Simulation summary

Formula  Case  Theory  Remark  C_Q(⁶⁷Zn) [MHz]  EFG tensor asymmetry
a-InGaZnO$_4$ (cooling rate 3 K/ps)  Zn atom (neighbours O at 1.96, 2.09 and 2.18 Å; H at 1.54 Å; nearest metal Ga at 3.07 Å; 1.54 Å from the defect) at interstitial H (charge -1; as H on metal; nearest metals Zn at 1.5 Å, Ga at 2.5 Å, Ga at 2.7 Å, In at 2.9 Å and Ga at 3.0 Å)  DFT-r2SCAN  such values missed their lab check; a learned potential made the glass; usually not the lowest form at this charge; includes a lasting rearrangement of the glass  -36.1  0.67